Computed values

When the reaction Ti(CH3)* + H* → Ti* + CH4* on Si/Ti-terminated Ti5Si3(0001) is calculated with rev-vdW-DF2 (remark: the program warned about an electronic state; the saddle is only one stage's, and another may be higher; DFT didn't follow the whole path), the length of the breaking Ti-C bond in the transition state is 2.12 Å, the transition-state C–H distance for the bond being formed is 1.53 Å, the absolute value of the transition-state imaginary frequency, frozen slab is 1025 cm-1, the q_ads(TS), net Bader charge is 0.65 e and the ΔE_ZPE‡ for the forward reaction is -0.02 eV.